DFT results

MgGa12 (Im-3), (001) surface, 3.9 Å film by HSE -> E<sub>vac</sub> − E<sub>F</sub> 4.23 eV